Computed values

At the HSE06+rVV10 on r2SCAN+rVV10 geometries level, one Zr atom on a free-standing trigonal-prismatic (1H) MoTe2 monolayer lacking one Te atom in the upper face and the Te atom directly beneath it (remark: not checked against measurements; leaving the opening costs more; at its deepest site the atom has taken the place of one Mo, which it pushed off) shows an energy barrier for passing through the monolayer from its lowest-energy site of 1.60 eV.
According to RPBE on r2SCAN+rVV10 geometries, single Zr adatom on a free-standing pristine InSe monolayer (remark: not checked against measurements; may not be converged; the highest hop lies on one face, not in the crossing; a lower state that displaces an atom of the sheet isn't counted) has an energy barrier for passing through the monolayer from its lowest-energy site of 1.53 eV.